Al₃Sc (space group Pm3̄m), Co-for-Al substitution (Co_Al), rich conditions defined by equilibrium with the elemental solids or by vacancy formation energies falling to zero, other intermetallic or compound phases disregarded
functional: PBEsol on r2SCAN geometries
remark: not checked against measurements
dissolution energy of Co from bulk Co (Al-rich): 0.11 eV
dissolution energy of Co from bulk Co (Sc-rich): -0.52 eV

an extra Ir atom in amorphous HfSiO4, charge -1, Fermi level at mid-gap, mean over cells' lowest sites
functional: PBEsol on r2SCAN geometries
remark: not checked against measurements; a learned potential made the glass
solution energy relative to bulk Ir: 4.06 eV
E_sol (ref. free Ir atom): -4.31 eV

cubic cobalt disilicide (CoSi2) (space group Fm-3m), Na-on-Co substitution
functional: PBEsol on r2SCAN geometries
remark: not checked against measurements
E_sol(Na), μ_Na = E_bulk(Na), μ_Co = E_bulk(Co): 5.17 eV

ZrN (space group Fm3̄m), Ni-for-Zr substitution (Ni_Zr)
functional: optB86b-vdW on r2SCAN geometries
remark: not checked against measurements
E_sol(Ni), μ_Ni = E_bulk(Ni), μ_Zr = E_bulk(Zr): 3.96 eV

Ir atom dissolved interstitially in amorphous Si₃N₄, charge state 0, averaged over the lowest-energy site in each cell
functional: DD-PBE0 on r2SCAN geometries
remark: not checked against measurements; a learned potential made the glass; the guest binds to a flaw of the glass in some cells; the glass settled further in some cells
E_sol (ref. free Ir atom): -4.30 eV

WSi₂ (space group I4/mmm), interstitial Au (Auᵢ)
functional: r2SCAN
remark: not checked against measurements; may not be converged with the cell's size
solution energy of Au relative to bulk Au: 6.55 eV

MoSi₂ (space group I4/mmm), interstitial Ta (Taᵢ)
functional: PBEsol on r2SCAN geometries
remark: not checked against measurements; may not be converged with the cell's size; it pushes an atom of Mo off its site
solution energy of Ta relative to bulk Ta: 7.44 eV

Mo atom dissolved interstitially in amorphous TiN, largest interstitial voids as initial sites, relaxed, arithmetic mean over sites
functional: RPBE on r2SCAN geometries
remark: not checked against measurements; a learned potential made the glass; the glass settled further at some sites
solution energy relative to bulk Mo: 1.04 eV

Ga atom dissolved interstitially in amorphous SiO₂, in charge state +2, E_F = (E_VBM + E_CBM)/2, averaged over the most favourable site per cell
functional: r2SCAN
remark: not checked against measurements; a learned potential made the glass
solution energy relative to bulk Ga: 4.02 eV
E_sol (ref. free Ga atom): 1.18 eV

a-InGaZnO₄, one H2 molecule, most stable location in one simulation box, center-to-nearest-atom distance in undisturbed glass: 2.5 Å, shortest contact: H···O 2.20 Å
functional: PBE0-D3(BJ) on r2SCAN+rVV10 geometries
remark: not checked against measurements; a learned potential made the glass; for the intact gas, which may also react with the glass
incorporation energy E_inc (free-gas reference, negative means bound): -0.12 eV

TaC (space group Fm-3m), Ti on Ta's site, rich limits set by the pure elements or spontaneous vacancies, ignoring other compounds
functional: optB86b-vdW on r2SCAN geometries
remark: not checked against measurements
dissolution energy of Ti from bulk Ti (Ta-rich): -1.79 eV
dissolution energy of Ti from bulk Ti (C-rich): -2.39 eV

an extra Ta atom in amorphous TaC, relaxed from the largest voids, mean over sites
functional: r2SCAN
remark: not checked against measurements; a learned potential made the glass; the glass settled further at some sites
solution energy relative to bulk Ta: -0.83 eV

non-crystalline SiCN hydrogenated to 39 at.% H (cell formula Si₃₆N₂₂C₂₈H₅₄), one Cl2 molecule, most stable location in one simulation box, center-to-nearest-atom distance in undisturbed glass: 2.22 Å, shortest contact: Cl···H 2.43 Å
functional: rev-vdW-DF2 on r2SCAN+rVV10 geometries
remark: not checked against measurements; the glass is a bond-switching model; for the intact gas, which may also react with the glass
incorporation energy E_inc (free-gas reference, negative means bound): 0.21 eV

Ti₅Si₃ (space group P6₃/mcm), interstitial Ag (Agᵢ)
functional: PBEsol on r2SCAN geometries
remark: not checked against measurements; it pushes an atom of Si off its site
solution energy of Ag relative to bulk Ag: 2.26 eV

Mo₃Al (space group Pm3̄n), F at a vacancy trap on the Mo sublattice, F coordinated by 1 Al and 2 Mo, vacancy formation energy included, F from HF releasing H₂, removed Mo referenced to elemental Mo
functional: r2SCAN
remark: not checked against measurements
energy of solution ΔE_sol (ZPE not included): 4.12 eV
heat of solution with zero-point correction: 4.05 eV

Si₂₂C₂₂O₃₃H₆₆ model of organosilicate glass (SiCOH) with a methyl-to-silicon ratio of 1, one Xe atom, most stable location in one simulation box, center-to-nearest-atom distance in undisturbed glass: 1.34 Å, shortest contact: Xe···H 3.19 Å
functional: PBE0-D3(BJ) on r2SCAN+rVV10 geometries
remark: not checked against measurements; the glass is a bond-switching model
incorporation energy E_inc (free-gas reference, negative means bound): -0.19 eV

ZrC (space group Fm-3m), Ru on Zr's site
functional: PBEsol on r2SCAN geometries
remark: not checked against measurements
E_sol(Ru), μ_Ru = E_bulk(Ru), μ_Zr = E_bulk(Zr): 4.18 eV

TiSi2 (space group Fddd), La on Ti's site
functional: r2SCAN
remark: not checked against measurements
E_sol(La), μ_La = E_bulk(La), μ_Ti = E_bulk(Ti): 4.58 eV

Re (space group P6₃/mmc), H bound to a monovacancy, H coordinated by 3 Re, vacancy formation energy included, H referenced to gas-phase H₂
functional: PBEsol on rescaled r2SCAN geometries
remark: not checked against measurements
energy of solution ΔE_sol (ZPE not included): 3.02 eV
dissolution energy with r2SCAN zero-point correction: 3.09 eV

hydrogenated amorphous silicon nitride (SiN:H) with 20% H (modelled as Si44N62H26), one Ar atom, at one cell's lowest site, centred 2.73 Å from the nearest atom of the undisturbed glass, closest contact Ar to H 2.73 Å
functional: rev-vdW-DF2 on r2SCAN+rVV10 geometries
remark: not checked against measurements; the glass is a bond-switching model
incorporation energy E_inc (free-gas reference, negative means bound): -0.31 eV

WC (space group P-6m2), interstitial Cu
functional: r2SCAN
remark: not checked against measurements
solution energy of Cu relative to bulk Cu: 6.38 eV

added Mg atom in hydrogenated amorphous silicon carbide with 42% H (SiC:H), charge state 0, averaged over the lowest-energy site in each cell
functional: r2SCAN+rVV10 on r2SCAN geometries
remark: not checked against measurements; the glass is a bond-switching model
solution energy relative to bulk Mg: 0.79 eV
E_sol (ref. free Mg atom): -1.03 eV

TiN (space group Fm3̄m), interstitial Si (Siᵢ)
functional: PBEsol on r2SCAN geometries
remark: not checked against measurements
solution energy of Si relative to bulk Si: 7.98 eV

an extra Mo atom in amorphous silicon oxycarbide with 9% C and no H, charge +1, Fermi level at mid-gap, mean over cells' lowest sites
functional: DD-PBE0 on r2SCAN geometries
remark: not checked against measurements; the glass is a bond-switching model
E_sol (ref. free Mo atom): -1.50 eV

V (space group Im3̄m), interstitial O (Oᵢ), O absorbed from O₂ gas into its preferred site, coordinated to 6 V
functional: PBEsol on rescaled r2SCAN geometries
remark: the same calculation in r2SCAN missed its lab check on heats of solution; run without spin, though r2SCAN would give the crystal moments
energy of solution ΔE_sol (ZPE not included): -4.57 eV
dissolution energy with r2SCAN zero-point correction: -4.53 eV

porous OSG (SiCOH) with CH3/Si = 2/3 (Si₂₇C₁₈O₄₅H₅₄ cell), one He atom, most stable location in one simulation box, center-to-nearest-atom distance in undisturbed glass: 3.29 Å, shortest contact: He···O 3.29 Å
functional: PBE0-D3(BJ) on r2SCAN+rVV10 geometries
remark: not checked against measurements; the glass is a bond-switching model
incorporation energy E_inc (free-gas reference, negative means bound): -0.03 eV

Mo atom dissolved interstitially in amorphous WSi₂, largest interstitial voids as initial sites, relaxed, arithmetic mean over sites
functional: r2SCAN
remark: not checked against measurements; a learned potential made the glass
solution energy relative to bulk Mo: -0.33 eV

interstitial Cu in phosphosilicate glass, one P to every eight Si, charge state 0, averaged over the lowest-energy site in each cell
functional: DD-PBE0 on r2SCAN geometries
remark: not checked against measurements; the glass is a bond-switching model
E_sol (ref. free Cu atom): -0.15 eV

a-Si₃N₄, one Kr atom, most stable location in one simulation box, center-to-nearest-atom distance in undisturbed glass: 2.24 Å, shortest contact: Kr···N 2.58 Å
functional: r2SCAN+rVV10
remark: not checked against measurements; a learned potential made the glass
incorporation energy E_inc (free-gas reference, negative means bound): 3.59 eV
ΔZPE of dissolution: 0.03 eV

an extra Bi atom in organosilicate glass (SiCOH) with one methyl group to each Si, charge -1, Fermi level at mid-gap, mean over cells' lowest sites
functional: HSE06 on r2SCAN geometries
remark: not checked against measurements; the glass is a bond-switching model
E_sol (ref. free Bi atom): 2.04 eV

La atom dissolved interstitially in amorphous Si₂N₂O, in charge state +2, E_F = (E_VBM + E_CBM)/2, averaged over the most favourable site per cell
functional: HSE06 on r2SCAN geometries
remark: not checked against measurements; a learned potential made the glass; charge or spin leaves the guest in some cells; the guest binds to a flaw of the glass in some cells; the glass settled further in some cells
E_sol (ref. free La atom): -4.67 eV

amorphous SiO2 of ordinary density, built by bond switching, one Ar atom, at one cell's lowest site, centred 3.12 Å from the nearest atom of the undisturbed glass, closest contact Ar to O 3.16 Å
functional: PBE0-D3(BJ) on r2SCAN+rVV10 geometries
remark: not checked against measurements; the glass is a bond-switching model
incorporation energy E_inc (free-gas reference, negative means bound): -0.19 eV